First-principles data

Pd2LaCaAs2(11-20) surface (space group P-3m1, #164), film 6.4 angstroms in thickness / r2SCAN / surface energy 1.3 J/m2
TaHf2S3Se3, 2D sheet / r2SCAN (remark: doubtful) / work function 5.0 eV
HgBa2Sb2(100) surface (space group Cmc21, #36), film 4.9 angstroms in thickness / r2SCAN / surface energy 0.5 J/m2
wurtzstannite copper zinc silicon selenide, As at the Cu position, 1 of 8 replaced / LDA (remark: doubtful: it includes the strain energy of another functional's geometry) / substitution energy 2.4 eV
AlGaS3 (space group P1, #1), neutral Al interstitial, 30-atom cell, chemical potentials of the pure elements / LDA (remark: doubtful: it includes the strain energy of another functional's geometry) / formation energy 0.2 eV
InGaSn2 (space group P4/mmm) / HSE06 (remark: doubtful: the k-mesh, or the interpolation on it, may be too coarse) / density of states within about 0.4 eV of the Fermi level 0.347 states/eV per atom
GaInZrSc(110) surface (space group P4mm, #99), film 4.3 angstroms in thickness / r2SCAN / surface energy 1.2 J/m2
BiAs3Se6 (space group P21/m), P substituting for Se (site 2 of 6), 1 in 24 / PET-OMat-S+D3(BJ) (machine-learned potential) (remark: doubtful: it relaxed to a cell whose proportions differ from the given one's by over 8%) / substitution energy 1.1 eV
Mn2TiO6 (space group P-31m, #162) / PBEsol+SOC (remark: not the ground state) / largest spin moment on one atom 2.640 μB / largest orbital moment on one atom, in size 0.020 μB
Ge2BiSb3Te8 (space group Cm, #8), neutral Te vacancy defect (site 7 of 8), 42-atom cell, chemical potentials of the pure elements / r2SCAN-L (remark: doubtful: it includes the strain energy of another functional's geometry) / formation energy 1.3 eV
PtPd3Te8 (space group C2/m), neutral Pt-on-Pd antisite (site 2 of 2), 36-atom cell / HSE06 / density of states within about 0.4 eV of the Fermi level 0.352 states/eV per atom
W4V5Ta(110) surface (space group P4/mmm, #123), film 8.7 angstroms in thickness / PBEsol / surface energy 3.0 J/m2
Cd4Ac4As3PO4 (space group I4mm, #107) / PBEsol / formation energy -1.8 eV/atom
CuFe2Zr3(110) surface (space group P4/mmm, #123), film 8.8 angstroms in thickness / r2SCAN / surface energy 1.9 J/m2
Cr2CaO6 (space group C2/m, #12) / PBEsol / net magnetic moment 0.2 μB/atom
LaCO3F (space group P-62m) / r2SCAN (remark: doubtful) / hole mass (harmonic mean over directions) 2.283 m_e
ordered Zr0.75Ti0.25N (space group Cmmm, #65), neutral N interstitial, 32-atom cell, chemical potentials of the pure elements / HSE06 (remark: doubtful: it includes the strain energy of another functional's geometry) / formation energy 2.5 eV
Ga3NbTi4(100) surface (space group I4/mmm, #139), film 8.7 angstroms in thickness / r2SCAN / work function 4.5 eV
hexagonal chromium disilicide, Cl at the Si position, 1 of 18 replaced / r2SCAN / lattice constant a 4.398 Å / lattice constant c 6.394 Å / mean distance from the doped site to its 10 nearest neighbours 2.593 Å / change in volume per atom 2.777 %
KCl2 (space group C2/m), (010) surface, 10.8 Å film / HSE12 / calculated band gap 3.9 eV
Bi3Sc2SbTe9 (space group Cm, #8) / r2SCAN+D3(BJ) / lattice constant a 20.92 Å / lattice constant b 4.267 Å / lattice constant c 14.38 Å / β of the conventional cell 129.6 °
NaAgO (space group Cmme), Co substituting for Ag, 1 in 8 / PBEsol / substitution energy 0.2 eV
copper aluminate (CuAl2O4) (space group I41/amd, #141), Zn at the Cu position, 1 of 4 replaced / PBEsol / density of states within about 0.4 eV of the Fermi level 0.380 states/eV per atom / spin polarisation near the Fermi level -74.15 % / net spin moment of the cell 3 μB / largest spin moment on one atom 0.629 μB
Ba3CaNi (space group R-3m), Co substituting for Ni, 1 in 7 / HSE06 / substitution energy 1.7 eV
MnCa2Br6, 2D sheet / PBEsol / largest spin moment on one atom 4.496 μB
NiCoCa2N2 (space group P42/mnm, #136), C at the N position, 1 of 8 replaced / HSE06 (remark: doubtful) / net spin moment of the cell 3 μB / largest spin moment on one atom 1.728 μB
LaSeCl (space group Pnma, #62) / LDA (remark: doubtful: it includes the strain energy of another functional's geometry) / formation energy -2.4 eV/atom
A15 niobium-tin / HSE06 / calculated band gap 0.0 eV; vs lab value: band gap 0 eV (A15, a metal, no gap)
InAl4LiS4Se4 (space group P-42m, #111) / SCAN+rVV10 (remark: doubtful: it includes the strain energy of another functional's geometry) / energy of mixing from LiIn5S4Se4 and LiAl5S4Se4 in the P-42m structure -10.56 meV/atom
IrNb3 (space group Pm-3n, #223), Li at the Ir position, 1 of 8 replaced / r2SCAN / substitution energy 3.6 eV
Al4Mo9Nb3 (space group P-4m2, #115), neutral Mo on the Al site (next to 10 Mo and 2 Nb), 32 atoms/cell / vdW-DF2 / density of states within about 0.4 eV of the Fermi level 0.566 states/eV per atom
chalcopyrite zinc silicon phosphide / DSH / calculated band gap 2.0 eV; vs lab value: band gap 2.14 eV (124 K, pseudodirect or indirect, weak, E perpendicular to c, possibly defect-related, absorption)